Calculated properties

Al1 Nb5 (Cmmm, orthorhombic) by rev-vdW-DF2 -> calculated energy gap 0.00 eV
Ag1 Al5 Co2 Cu2(010) slab (Cm, monoclinic), film 8.0 angstroms in thickness by HSE12s (remark: doubtful: it includes the strain energy of another functional's geometry) -> surface energy γ 1.55 J/m2
Al1 Hf5 Sn2 (C2/c, monoclinic), neutral V_Hf center (6-fold site), 32-atom supercell, referenced to the pure elements by optB88-vdW (remark: doubtful: it includes the strain energy of another functional's geometry) -> defect formation enthalpy ΔHf 1.55 eV
TaMn (Pm-3m), (110) surface, 6.4 Å film by HISS -> density of states within about 0.2 eV of the Fermi energy 0.302 states/eV per atom, spin polarization near EF -55.26 %, maximum site-projected spin moment 3.644 μB
tetragonal cerium dicarbide(110) slab, film 7.9 angstroms in thickness by r2SCAN+D4 -> surface energy γ 0.93 J/m2
Ag2HgI4 (I-42m), (101) surface, 11.3 Å film by HSE06 -> E_vac − E_CBM 3.91 eV
silver thioarsenate (Ag3AsS4) (Pmn2_1, orthorhombic) by evGW0@r2SCAN -> calculated energy of the lowest unoccupied state relative to the highest occupied state 1.355 eV
Mn1 Rh1 Te1(110) slab (F-43m, cubic), film 6.4 angstroms in thickness by r2SCAN+SOC -> net magnetic moment μ 1.35 μ_B/atom